Calculated properties

Cm6NiSb2 [Immm] by r2SCAN (remark: the magnetic order is undecided) => largest atomic moment 7.32 μB, magnetisation 1.41 T, size of the spin polarisation at Fermi level 24 %, lead of parallel spins over the best other order -37 meV per magnetic atom
ThIr3B2 [P6/mmm] by r2SCAN (remark: the magnetic order is undecided) => largest atomic moment 0.10 μB, magnetisation 0.00 T, size of the spin polarisation at Fermi level 0.00 %, lead of parallel spins over the best other order -3 meV per magnetic atom
W3Ru3Cd [P4/nmm] by r2SCAN (remark: the magnetic order is undecided) => largest atomic moment 0.56 μB, magnetisation 0.11 T, size of the spin polarisation at Fermi level 26 %, lead of parallel spins over the best other order 0.0 meV per magnetic atom
Ti3Mo [Pm-3n] by r2SCAN => largest atomic moment 0.51 μB, magnetisation 0.33 T, size of the spin polarisation at Fermi level 32 %